r2SCAN+rVV10 on rev-vdW-DF2 geometries gives an ordered monolayer of the sulfonic acid C4H10O3S (R-SO3H → RSO3* + ½ H2, R = butyl) on clean iridium (111) surface (remark: this kind of calculation missed its lab check) a grafting density σ with minimum energy per molecule (σ = 3.93, 4.49 or 5.24) of 4.49 molecules/nm². r2SCAN meta-GGA gives an O atom (bonded to 1 Ga and 3 Zn; 3.12 Å from the defect) at an O vacancy holding one H (charge -1; as H on metal; the missing O was bonded to 2 In and 1 Ga; nearest metals In at 1.9 Å, Ga at 1.9 Å, In at 2.4 Å, Zn at 2.6 Å and Zn at 3.3 Å) in amorphous 2:1:3 indium-gallium-zinc oxide (remark: such values missed their lab check; a learned potential made the glass; it may ionize in a larger cell; metals trap two of the electrons, and in HSE06 such forms are almost never as stable as charge +1) a ¹⁷O quadrupole coupling constant (C_Q) of -3.27 MHz and an EFG tensor asymmetry of 0.69. r2SCAN meta-GGA predicts that a Zn atom (bonded to 4 O; 3.27 Å from the defect) at an O vacancy with one H 3.9 Å away (charge -1; as H on metal; the missing O was bonded to 4 Zn; the metals nearest to the vacant site are Zn at 1.6 Å, Zn at 1.8 Å, Zn at 1.9 Å, Zn at 2.1 Å and Zn at 2.9 Å) in amorphous oxide of Ga and Zn in the atomic ratio 1:2 (remark: not checked against measurements; a learned potential made the glass; it may ionize in a larger cell; metals trap two of the electrons, and in HSE06 such forms are almost never as stable as charge +1; without the cell's charged background, about 0.2 eV higher per unit of positive charge; with the core hole its sign may differ) has an initial-state ΔBE(Zn 1s) vs. the Zn mean in the defect-free film of -0.65 eV and a Zn 1s binding energy shift in the initial-state approximation, relative to the same atom without the defect of -0.34 eV. LC-ωPBE-D3(BJ)/SMD//B3LYP-D4 predicts that the aqueous cleavage of the Si-O bond of SiF3-OSO2OH (a cluster model of SiO2 in sulfuric acid) by HF2⁻ (3 additional explicit water molecules, 1 M etchant, associative mechanism) (remark: this method missed its lab check) has a Gibbs free energy barrier at 25 °C (largest rise from the reactants or any preceding minimum) of 23.8 kJ/mol and a decadic logarithm of the Eyring–Polanyi rate per bond in s⁻¹ at 25 °C with etchant at 1 mol dm⁻³ of 8.6. optB88-vdW//rev-vdW-DF2 gives H2_ads → 2 H_ads on Mo(321) (C6H6 precoverage = 1.8 nm⁻²) (lateral cell area: 1.67 nm²) (remark: the same calculation in rev-vdW-DF2 missed its lab check on clean surfaces' barriers; the clean surface's cell may differ in width) a ΔETS relative to the clean surface (gas-phase reference for both) of 0.12 eV. r2SCAN with half a core hole predicts that a hydroxyl's O at interstitial H (charge +1) in amorphous oxide of In and Ga in the atomic ratio 3:1 (remark: such values missed their lab check; a learned potential made the glass; some sites aren't minima in HSE06; some sites include a lasting rearrangement of the glass) has a mean O K-edge absorption threshold energy over the 3 sites coordinated to 1 In and 1 Ga (defined at 0.25 Mb, 1 eV broadening, energy axis calibrated on the measured ZnO peak) of 533.35 eV, a centroid of the O K-edge X-ray absorption spectrum between 528 and 548 eV, broadened by 1 eV, aligned to the experimental peak of ZnO and averaged over 33 sites of 539.94 eV, a lowest O K-edge XAS centroid among 33 sites (528–548 eV window, 1 eV broadening, aligned to the experimental peak of ZnO) of 539.37 eV, a center of gravity of the O K-edge absorption spectrum between 528 and 548 eV (broadened by 1 eV, calibrated against the measured peak of ZnO, highest of 33 sites) of 540.87 eV, an O K-edge centroid scatter (1σ, 33 sites) of 0.34 eV and a normalized first moment of the O K-edge XAS (528 to 548 eV, 1 eV broadening, aligned to the measured ZnO peak), averaged across the 9 sites with bonds to 2 In and 1 Ga of 540.16 eV. B3LYP-D4/C-PCM predicts that the second transition state in the aqueous cleavage of the Si-N bond of SiF3-N(SiH3)2 (a cluster model of silicon nitride) by acetic acid (3 further explicit waters, etchant at 1 mol/L, associative path; at this point: H transfer) has a Si-N bond distance (bond to the leaving group) of 1.732 angstrom and an imaginary-mode frequency νi (magnitude) of 434 1/cm. r2SCAN meta-GGA gives terbium-doped Hf0.5Zr0.5O2 in the polar Pca2_1 phase, Tb on 6.25% of cation sites with compensating V_O on 1.56% of O sites (stress-free, Hf15Zr15Tb2O63 SQS supercell, one configuration) (remark: not checked against measurements) an ε∞ (mean) of 4.81. PBEsol on r2SCAN geometries predicts that Mn migration by the vacancy mechanism in Ti2AlN (space group P63/mmc) (on Al's site, paired with a vacancy of Al) has a Mn magnetic moment at the saddle point of 3.05 μB. rev-vdW-DF2//r2SCAN+rVV10 gives the reaction O-H* + SiH(NMe2)3 → O-SiH(NMe2)2* + HNMe2 (first ligand exchange) on hydroxylated HfO2(-111) of the monoclinic phase, with 2.3 terminal and 2.3 bridging OH groups per nm² (lateral cell size 1.31 nm²) (remark: not checked against measurements; includes a rearrangement after desorption; other bonds change too; the by-product is still bonded) a desorption energy of the gaseous byproduct of -0.22 eV. harmonic transition-state theory on r2SCAN+rVV10//rev-vdW-DF2 gives the reaction ZrCpCl3* + AlCl3* → ZrCpCl2* + AlCl4* on Al-terminated D023-ZrAl3(110) (remark: the same calculation in rev-vdW-DF2 missed its lab check on barriers; further bonds break past the saddle) a log10 of the forward rate constant in site⁻¹ s⁻¹ at 200 °C and unit coverages of 6.4, a log10 of the forward rate constant in site⁻¹ s⁻¹ at 300 °C and unit coverages of 7.4, a log10 of the forward rate constant in site⁻¹ s⁻¹ at 400 °C and unit coverages of 8.1 and a base-10 logarithm of the per-site reverse rate constant in s⁻¹ at 300 °C and unit coverages of 6.9. r2SCAN on r2SCAN+rVV10 geometries predicts that reacted HNMe2 (turned into C2H8N (with H from the slab, with no bond to the surface)) on AlN(0001) with 0.75 ML OH and 0.25 ML H2O together capping every top Al atom (surface coverage 1.00 nm⁻²) (remark: the slab has an unscreened polarization field; the surface is metastable, as it has a lower form; other products may be lower) has an adsorbate-induced vacuum level shift relative to the adsorbate-free surface of -1.07 eV. r2SCAN meta-GGA gives an O atom (bonded to 2 In and 2 Zn; 3.81 Å from the defect) at an O vacancy holding two H (charge +2; as one H on metal and a hydroxyl; the missing O was bonded to 4 In; nearest metals In at 2.1 Å, In at 2.3 Å, In at 2.3 Å, In at 2.7 Å and Zn at 3.7 Å) in amorphous oxide of In and Zn in the atomic ratio 2:1 (remark: such values missed their lab check; a learned potential made the glass; the sign means little, as η is near 1) a ¹⁷O quadrupole coupling constant (C_Q) of 2.41 MHz and an EFG tensor asymmetry of 0.97. RPBE//rev-vdW-DF2 predicts that the reaction Rh(cod)(Cp)* → Rh(cod)* + (Cp)* on Rh(111) precovered with 7.6 CO per nm² (1.57 nm² cell, cod: 1,5-cyclooctadiene) (remark: the path may rise further; only an estimate, as no saddle converged; the reactant is unbound in this method, so this means little) has a transition-state energy relative to the adsorbed reactant of 0.43 eV. r2SCAN ΔSCF on r2SCAN+rVV10 geometries predicts that an In atom (in C2H6In; bonded to 2 C, and to 2 N of the surface) of the adsorbed product of the step N-H* + InMe3 → N-InMe2* + CH4 on Si(100)-(2×1), with one NH2 and one H on each dimer, and every NH2 on the same side of the row (coverage 0.85 per nm²) (remark: its lab check passed, but had no case like this; its calibration, in a metal, may not carry over; the product may have lower forms) has an In 3d5/2 core ionization energy (relative to the vacuum level of the surface with no adsorbate, calibrated using one experimental peak) of 448.43 eV. HSE06 ΔSCF predicts that a Si atom (bonded to 4 Si at 2.36 to 2.39 Å; 5.6 Å from the defect's centre; 1.8 Å into the Si from the Si/SiO2 interface at the channel's upper face) at interstitial H (charge -1; 1.4 Å into the amorphous SiO2 from the Si/SiO2 interface at the channel's upper face) in a stack of HfO2/SiO2 on a (001)-oriented silicon substrate (remark: atoms' shifts narrowly missed their lab check; one small model of the interface; the frozen core made Si's shifts 12% too large in test molecules) has a Si 2p chemical shift relative to the same atom in the absence of the defect of -0.30 eV.